Computed values

We ran r2SCAN meta-GGA on hexagonal Sc<sub>3</sub>IrAl<sub>3</sub>Si<sub>2</sub> (P-62m, No. 189) and found that its unscreened plasma energy of free electrons is 2.85 eV, its least unscreened plasma energy over polarisations is 2.79 eV, its lowest plasmon is 16.74 eV, its sunlight absorbed by an opaque piece is 51 %, its daylight through a 10 nm film is 22 % and its width of hyperbolic range is 0.00 eV.
When Ta4NbW3 (Pmmm) is calculated with r2SCAN meta-GGA, the unscreened plasma energy of free electrons is 7.09 eV, the least unscreened plasma energy over polarisations is 6.33 eV, the lowest plasmon is 23.60 eV, the plasmonic quality −ε1/ε2 at 633 nm is 0.19, the sunlight absorbed by an opaque piece is 35 % and the daylight through a 10 nm film is 28 %.
When tetragonal CaLaAg<sub>2</sub> (P4/mmm, No. 123) is calculated with r2SCAN meta-GGA, the unscreened plasma energy of free electrons is 4.53 eV, the least unscreened plasma energy over polarisations is 3.94 eV, the lowest plasmon is 10.30 eV, the plasmonic quality −ε1/ε2 at 633 nm is 0.64, the sunlight absorbed by an opaque piece is 38 % and the daylight through a 10 nm film is 45 %.
We ran r2SCAN meta-GGA on gamma′-TiCo<sub>3</sub> and found that its unscreened plasma energy of free electrons is 4.65 eV, its lowest plasmon is 13.46 eV, its sunlight absorbed by an opaque piece is 39 %, its daylight through a 10 nm film is 9 % and its mean interband ε2 from 800 to 2500 nm is 28.
When Y8NiTe4Se3 (R-3m) is calculated with r2SCAN+rVV10, the unscreened plasma energy of free electrons is 1.92 eV, the lowest plasmon is 15.95 eV, the sunlight absorbed by an opaque piece is 60 %, the daylight through a 10 nm film is 63 %, the width of hyperbolic range is 0.00 eV and the mean interband ε2 from 800 to 2500 nm is 20.
When tetragonal Ca<sub>2</sub>IrPtN (P4/mmm, No. 123) is calculated with r2SCAN meta-GGA, the unscreened plasma energy of free electrons is 4.41 eV, the least unscreened plasma energy over polarisations is 2.14 eV, the lowest plasmon is 5.47 eV, the plasmonic quality −ε1/ε2 at 633 nm is 0.55, the sunlight absorbed by an opaque piece is 36 % and the daylight through a 10 nm film is 34 %.
We ran r2SCAN meta-GGA on Mg3RuPd2In3 (P-62m) and found that its unscreened plasma energy of free electrons is 4.07 eV, its lowest plasmon is 13.12 eV, its plasmonic quality −ε1/ε2 at 633 nm is 0.49, its sunlight absorbed by an opaque piece is 35 %, its daylight through a 10 nm film is 28 % and its width of hyperbolic range is 0.00 eV.
When rhombohedral RuRh<sub>2</sub>PtGa<sub>4</sub> (R-3m, No. 166) is calculated with r2SCAN meta-GGA, the unscreened plasma energy of free electrons is 4.64 eV, the least unscreened plasma energy over polarisations is 3.94 eV, the lowest plasmon is 19.60 eV, the sunlight absorbed by an opaque piece is 46 %, the daylight through a 10 nm film is 26 % and the width of hyperbolic range is 0.00 eV.